Computed values

HSE06+D3 predicts that trigonal Ga7AlTeSe7 [P3m1, trigonal] (-1% [1-100] uniaxial strain) has a cell length a of 3.772 Å, a length of lattice vector c of 33.20 Å, a density of 4.823 g/cc, an average nearest-neighbor distance of 2.461 Å, a minimum first-shell coordination distance d_min of Te of 2.586 Å and a largest Te–ligand distance in the first coordination shell of 2.590 Å.
HISS gives Ni7Ge [P-6m2] (+1.2% biaxial strain in the (0001) plane) (remark: doubtful: the cell isn't fully relaxed) a calculated E_gap of 0.00 eV.
DFT-LDA gives tetragonal FePt3 [I4/mmm, tetragonal] ((001)-plane biaxial strain: +1.5%) an electronic DOS in a window of about ±0.2 eV centered on the Fermi energy of 1.141 states/eV per atom, an average electron speed at the Fermi level of 2.755 10⁵ m/s, a spin polarization P close to the Fermi level of -4.31 %, a largest single-site spin moment (m_max) of 3.011 μ_B, a MAE per atom (> 0 for easy axis) of -0.310 meV per atom and a K_MCA (> 0 for an easy axis) of -3.511 MJ/m³. Experiment gives FePt3 (chemically disordered, Fm-3m) a magnetic anisotropy constant of 0.006 MJ/m³ (film, uniaxial Ku, disordered by ion irradiation). Experiment gives unstrained FePt3 (Pm-3m) an ordered moment of 3.3 μB (for Fe).
TM predicts that monoclinic Sn2H2Cl4 [P2_1/c, monoclinic] (at p = 2 GPa) has a m_h* (harmonic average over directions) of 1.526 m₀.
r²SCAN predicts that rhombohedral CoCuAl12 [R-3, rhombohedral] has a volume per atom of 14.8 Å^3/atom.
PBEsol+DMFT predicts that rhombohedral chromium(III) telluride (Cr2Te3) [R-3, rhombohedral] has a largest persistent d-electron local moment in the paramagnet of 3.315 μ_B and a max. d-shell μ_inst of 3.554 μ_B.
r²SCAN predicts that RuCu3Ga5 [I-4m2] (at 20 GPa) has a volumetric change of -12.10 %.
DD-r2SCANH gives C5H5FBrN [P21/m] a calculated E_gap of 5.39 eV.
Stillinger-Weber (force field) gives hexagonal Hg3S2Se [P6_3mc, hexagonal] (at p = 2 GPa) a volume per atom of 25.3 Å^3/atom.
r²SCAN predicts that cubic Laves phase ZrNi2 has a formation energy from the elements of -0.39 eV per atom.
GGA-PBEsol gives Eu4Sn3S2Te5 [Cm] a volume per atom of 29.9 Å^3/atom.
HSE predicts that hexagonal TlHF2 [P6_3/mmc, hexagonal] has a volume per atom of 20.4 Å^3/atom.
MACE-MPA-0 (machine-learned potential) gives orthorhombic CoPt2AgAl4 [Pmmm, orthorhombic] a lowest ω_opt(Γ) (< 0 if imaginary) of 15.10 cm-1.
DFT-LDA predicts that monoclinic Pb2Ge3C [Cm, monoclinic] has an electronic DOS in a window of about ±0.2 eV centered on the Fermi energy of 0.142 states/eV per atom.
r²SCAN gives monoclinic In3Ga2As2Sb3 [C2, monoclinic] (constrained to the In3Ga2P2Sb3 lattice) a calculated E_gap of 0.43 eV.
DFT-LDA predicts that trigonal InGeTe3 [P-31m, trigonal] ((0001)-plane biaxial strain: +0.5%) has a calculated E_gap of 0.20 eV.